Q: What does DFT (r2SCAN) give for Ir$_{2}$SbSn (space group Pmc2$_{1}$, no. 26)?
A: The average interband contribution to Im(ε) in the 800–2500 nm range is 26.

Q: What does DFT (r2SCAN) give for MgHfPd3 (space group Cm)?
A: The average interband contribution to Im(ε) in the 800–2500 nm range is 26.

Task: estimate the DFT (r2SCAN) result for BaSrGaGe (space group Amm2).
Answer: average interband contribution to Im(ε) in the 800–2500 nm range 11

Q: What does DFT (r2SCAN) give for Ca$_{6}$Cu$_{2}$Si$_{7}$ (space group C2/m, no. 12)?
A: The average interband contribution to Im(ε) in the 800–2500 nm range is 15.